Simulation summary

gas-phase reaction PMe3 + HF → PMe2F + CH4
functional: ωB97M(2)//PBE0-D3(BJ)
remark: not checked against measurements; the barrier from the reactants' complex may be much higher
one-step activation enthalpy at 298 K relative to the separated reactants: 248.6 kJ mol⁻¹

β-Ga2O3 in C2/m, Zr on Ga's site, octahedral Ga site, charge +1, no free-carrier scattering, 1e20 defects/cm³
functional: r²SCAN + T-matrix and Boltzmann transport
remark: this method missed its lab check on dopants that give free carriers; the longest shear waves are probably too slow
mean inverse phonon lifetime at 1 THz from the defect mass difference alone: 0.0079 ns⁻¹

Si2Cl6 adsorbed on Si-terminated CoSi2(111) precovered with 2.7 Co per nm², 1.12 nm² cell
functional: RPBE//rev-vdW-DF2
remark: the same calculation in rev-vdW-DF2 missed its lab check on clean surfaces
chemisorption or physisorption energy (negative if bound): 0.39 eV

amorphous In-Ga-Zn oxide (In:Ga:Zn = 5:1:3), O atom (bonded to 2 In and 2 Zn at 1.95 to 2.40 Å), defect-free, quenched sample 4
functional: r2SCAN meta-GGA
remark: such values missed their lab check; a learned potential made the glass
¹⁷O quadrupole coupling constant (C_Q): 2.54 MHz
quadrupolar asymmetry: 0.68

5-atom Ru cluster on hydroxylated α-Al2O3(0001), with 15.3 bridging OH per nm², most stable configuration found, no reaction with the surface
functional: rev-vdW-DF2
remark: the same calculation in r2SCAN+rVV10 missed its lab check; rests on an intact structure that is metastable against reacting with the surface
per-atom dissociation energy of the supported cluster into isolated adatoms: 3.15 eV
single-atom removal energy, referenced to an isolated adatom on the surface: 4.25 eV

wurtzite GaN, Ti in an interstitial position, charge +2, spin 1, about C3v symmetry, nucleus: N with 4 Ga at 1.98 to 2.02 Å and 1 Ti at 2.34 Å, 2.34 Å from the atom with the most spin, mean of 3 alike
functional: HSE06 hybrid DFT
isotropic hyperfine parameter A_iso of ¹⁴N: 2.85 MHz
nitrogen-14 anisotropic hyperfine parameter (A∥ − a)/2: 0.84 MHz
¹⁴N quadrupole coupling constant e²qQ/h: 0.64 MHz
η_EFG: 0.56
spin density integrated over the atom's Voronoi cell: 0.042 electrons
N_s↑ − N_s↓ in the atom's PAW sphere: 0.002 electrons

amorphous In-Ga-Zn oxide (In:Ga:Zn = 2:1:2), Ga atom (bonded to 5 O at 1.91 to 2.09 Å), defect-free, quenched sample 1
functional: LAK on r²SCAN geometries
remark: such values missed their lab check; a learned potential made the glass
⁷¹Ga quadrupole coupling constant (C_Q): -15.9 MHz

zinc-blende InP in F-43m, Pt on In's site
functional: r²SCAN+rVV10 with HSE06 band edges
remark: such peaks were too low in GaN
PL band maximum ħω_max for radiative capture of a VBM hole in charge state -1: 0.72 eV

*CH2CH2CHC → *CHCH2CHC + *H over Ir(211)
functional: rev-vdW-DF2
C-H bond length in the transition state (breaking bond): 1.53 angstrom
imaginary frequency of the transition state (magnitude, rigid slab): 734 cm⁻¹
transition-state net Bader charge of the adsorbate: -0.42 e
ZPE(TS) − ZPE(reactant state): -0.12 eV

Be-Ge co-doped wurtzite AlN with 12.5% Be and 12.5% Ge on the cation sites, unstressed single-domain crystal, disorder represented by a single Al36Be6Ge6N48 quasirandom cell
functional: DFT (PBEsol)
remark: not checked against measurements
elastic constant C11: 371 GPa
elastic constant C12: 129 GPa
elastic constant C13: 101 GPa
elastic constant C33: 352 GPa
elastic constant C44: 108 GPa

cyclo[C(CH2CH3)CH2CH2CH2CH2] adsorbed on Si-terminated NiSi2(111)
functional: rev-vdW-DF2
remark: this method missed its lab check
formation energy referenced to gas-phase CH4 and H2: 4.14 eV

a-GaZnO (Ga:Zn = 1:5), O atom (bonded to 1 Ga and 2 Zn; 3.28 Å from the defect) at an O vacancy holding one H (charge -1; as H on metal; the missing O was bonded to 1 Ga and 3 Zn; nearest metals Zn at 1.4 Å, Zn at 1.9 Å, Zn at 2.0 Å, Ga at 2.3 Å and Zn at 3.3 Å)
functional: r2SCAN meta-GGA
remark: such values missed their lab check; a learned potential made the glass; it may ionize in a larger cell; metals trap two of the electrons, and in HSE06 such forms are almost never as stable as charge +1
¹⁷O quadrupole coupling constant (C_Q): 5.39 MHz
quadrupolar asymmetry: 0.77

amorphous InGaZnO4 generated with a cooling rate of 270 K/ps, In atom (bonded to 6 O; 2.21 Å from the defect) at an O vacancy holding one H (charge +1; as H on metal; the missing O was bonded to 1 In and 2 Zn; nearest metals Zn at 1.8 Å, In at 2.2 Å, Zn at 2.3 Å, In at 2.8 Å and Ga at 3.1 Å)
functional: r2SCAN meta-GGA
remark: not checked against measurements; a learned potential made the glass; includes a lasting rearrangement of the glass; without the cell's charged background, about 0.2 eV higher per unit of positive charge; with the core hole its sign may differ
initial-state chemical shift of the In 1s binding energy from its mean in the defect-free film: 0.51 eV
initial-state In 1s core-level binding energy shift relative to the same atom in the defect-free structure: 0.56 eV

AlN(10-10) passivated with one NH2 group on every outermost Al and one H atom on every outermost N, band of the antisymmetric N-H stretch of weakly hydrogen-bonded NH2 bonded to Al and Hf (one mode per cell) at the reacting site after the step N-H* + Hf(NMe2)4 → N-Hf(NMe2)3* + HNMe2, in-plane cell area of 0.9 nm²
functional: r²SCAN+rVV10
remark: the product may have lower forms
mean length of the bonds involved in the stretch: 1.022 angstrom
hydrogen-bonding distance r(H···N): 2.26 angstrom

Ti(HCl)Cp(NH)Cl adsorbed on N/Ti-terminated TiN(100)
functional: rev-vdW-DF2
remark: some starts fell apart, so it may be short-lived
longest titanium-carbon bond length in the adsorbate: 2.46 angstrom
largest C-C bond length inside the adsorbate: 1.43 angstrom
longest titanium-chlorine bond length in the adsorbate: 2.55 angstrom
Cl–H bond distance in the adsorbate: 1.46 angstrom
Ti–N bond distance in the adsorbate: 1.69 angstrom

bare ruthenium(0001), reaction Ru(EtCp)2 → C14H17Ru* + H* (by C-H scission; Ru(EtCp)2 = bis(ethylcyclopentadienyl)ruthenium) at a full inhibitor layer of methanesulfonic acid (bound by MeSO3H → CH3SO3* + ½ H2; 5.7 per nm²), A = 1.57 nm² per cell
functional: rev-vdW-DF2//r²SCAN+rVV10
remark: not checked against measurements; includes a rearrangement of the surface; the inhibitors move aside, over an unknown barrier
ΔE_r for forming the adsorbed products from the non-interacting reactants: 0.71 eV

otherwise clean Si(001)-2×1, with one C atom in the nearest like top site that isn't bonded to the site, reaction SiH2Cl* → SiHCl* + H* (decomposition of an adsorbed fragment; the group's H moves to a surface Si atom that is three or more bonds from its site, and its Si atom bonds to a surface C atom that is two bonds from its site) at the two atoms of one dimer (Si-SiH2Cl and Si-Cl), 2.36 nm² cell
functional: transition-state theory on r²SCAN+rVV10
remark: this method missed its lab check on barriers; a lower path may exist; the reference surface relaxed to a lower form
decadic logarithm of the kinetic constant for passing over the barrier, k in s⁻¹, at 400 °C: 1.9
decadic logarithm of the kinetic constant for passing over the barrier, k in s⁻¹, at 600 °C: 4.4
decadic logarithm of the kinetic constant for passing over the barrier, k in s⁻¹, at 800 °C: 5.9
decadic logarithm of the kinetic constant for passing over the barrier, k in s⁻¹, at 1000 °C: 7.0

AlF2I(ads) → AlF2(ads) + I(ads) on Al-terminated Al3Ti(110)
functional: rev-vdW-DF2
remark: this method puts whole depositions too far uphill
energy change of the surface reaction, each species adsorbed on its own: 0.23 eV

gaseous ZrF4 in the saturated vapor over solid ZrF4, framework structure, space group P42/m, 8 formula units per primitive cell
functional: r²SCAN-D4//rev-vdW-DF2
remark: the same calculation in rev-vdW-DF2 missed its lab check on differences between like compounds; melting and decomposition are ignored
y_i at T_sat(1 Torr): 1

H-covered Si(001)-2×1 with rebonded SB steps, reaction Si3H8(g) + H* → Si2H5* + SiH4(g) (exchange with a surface group; the molecule's Si atom gives one of its own H atoms to the leaving group, and takes the surface's) at a surface Si atom that is rebonded to a step, 4.73 nm² cell
functional: RPBE//r²SCAN+rVV10
remark: not checked against measurements
E_a from the adsorbed state: 1.81 eV
transition-state energy relative to the separated reactants: 2.08 eV
backward barrier from the adsorbed products: 1.88 eV
energetic span of the reaction path, desorption included (largest rise from any state to a later one): 2.08 eV

Si-terminated C54-TiSi2(111) surface with one Si atom at 4.4 Å depth replaced by Ru, shortest axis a, longest axis c
functional: r²SCAN+rVV10 on rescaled rev-vdW-DF2 geometries
remark: the same calculation in rev-vdW-DF2 missed its lab check on pure metals; the clean surface is partly reconstructed
E_sub (Ru replacing Si, solid Ru and Si as references): 1.05 eV

an isolated pair of neutral V and Ni atoms, lowest electronic state found, head-on collision, by centre-of-mass energy
functional: scalar-relativistic MP2
remark: not checked against measurements
closest-approach distance at 100 eV: 0.905 angstrom
closest-approach distance at 300 eV: 0.702 angstrom
closest-approach distance at 1000 eV: 0.514 angstrom
closest-approach distance at 3000 eV: 0.3544 angstrom

O-O dimer formed by self-trapped holes (peroxide, defect charge +2) in an amorphous oxide with cation ratio In:Ga:Zn = 1:2:1, on atoms within a few Å of an O site at the top of the valence band, originally bonded to Ga at 1.92 Å, Zn at 1.92 Å, Zn at 1.95 Å, In at 2.41 Å
functional: HSE06 (relaxed in HSE06)
remark: a learned potential made the glass; not checked against measurements, and a related check on crystals missed; one site in one model
trap depth E_c − E_t (2+/0): 1.38 eV
trap level E_t − E_v (2+/0): 1.22 eV

Pt_6 cluster on uncovered β-Mo2N(001), most stable configuration found, no reaction with the surface
functional: r²SCAN+rVV10
remark: this method missed its lab check; rests on an intact structure that is metastable against reacting with the surface; the slab's magnetism may be an artefact
fragmentation energy into adsorbed clusters of 3 and 3 atoms: 1.46 eV

freestanding (111)-oriented ZrO2 thin film 5 cation layers thick, cut from the ferroelectric orthorhombic Pca2_1 phase, polar axis [001], coverage of 4 H2O per 46 Å² on each face, with 1 H⁺ per 46 Å² shifted from the positive face to the negative face
functional: r²SCAN+rVV10
remark: not checked against measurements
effective co-ordination number of cation layer 1, counting inwards from the face with positive bound polarisation charge: 6.9
effective co-ordination number of cation layer 2, counting inwards from the face with positive bound polarisation charge: 6.7
effective co-ordination number of cation layer 3, counting inwards from the face with positive bound polarisation charge: 6.8
effective co-ordination number of cation layer 4, counting inwards from the face with positive bound polarisation charge: 6.7
effective co-ordination number of cation layer 5, counting inwards from the face with positive bound polarisation charge: 6.7

hydrogenated amorphous Si network (H12Si108) in which 10% of the atoms are H, one HF molecule
functional: rev-vdW-DF2 on r²SCAN+rVV10 geometries
remark: not checked against measurements; a learned potential made the glass; for the intact gas, which may also react with the glass
dissolution energy at the most favourable site (referenced to the free gas, negative for binding, 5-cell median): -0.32 eV

LaCl3 (10-10) surface, reaction La(hfac)2* + Cl* + Hhfac(g) → La(hfac)3* + HCl(g) at a top La atom (originally bonded to 8 Cl), surface area of 1.96 nm² per cell
functional: r²SCAN+rVV10
remark: not checked against measurements; a state may be metastable
reaction energy of the ligand's uptake: 0.19 eV

trigonal W2C in P-31m, Ni diffusion via vacancies, substituting for W, as a complex with a vacant W site
functional: RPBE on r²SCAN geometries
remark: the same calculation in r2SCAN missed its lab check
Q at fixed vacancy concentration: 2.53 eV

Cl⁻ production by DEA to gas-phase YOCl with YO as the neutral fragment
functional: B2GP-PLYP-D3(BJ)//ωB97X-D3(BJ)
remark: not checked against measurements
thermodynamic threshold energy at 0 K: 1.16 eV

gas-phase electron-impact dissociative ionization PdH2 + e⁻ → H⁺ + PdH + 2e⁻
functional: B2GP-PLYP-D3(BJ)//ωB97X-D3(BJ)
remark: not checked against measurements; a species has a lower, rearranged form
thermodynamic threshold energy at 0 K: 14.63 eV

TiO2 (rutile phase, 8-f.u. supercell, 1 Ti replaced with Hf), (110) film clamped to the lattice of IrO2, space group Imm2
functional: r²SCAN+rVV10
remark: not checked against measurements; functionals give different space groups; for one orientation of the dopants
mean Ti–X distance (X = bonded atom): 1.951 angstrom
min. Ti bond length: 1.866 angstrom
Ti effective coordination number: 5.5
maximum deviation of titanium from its ideal crystallographic position: 0.20 angstrom
mean Hf–X distance (X = bonded atom): 2.056 angstrom
min. Hf bond length: 1.999 angstrom

tetragonal (P42/nmc) HfO2 with Sr on 6.25% of the cation sites and compensating vacancies on 3.12% of the O sites, stress-free, one quasi-random Hf30Sr2O62 cell
functional: HSE06 on r²SCAN+rVV10 geometries
remark: the same calculation in r2SCAN+rVV10 missed its lab check; the tetragonal cell is distorted, and is tetragonal only on average
energy referenced to the polar Pca21 structure: -18.3 meV per formula unit